Calculated properties

CsCrCl3 in C2221 by r²SCAN+rVV10 → ρ_calc 3.69 g/cm3, E_coh 3.58 eV atom⁻¹
Na3WBr6 in R-3 by r²SCAN+rVV10 → V/N 28.0 Å³ per atom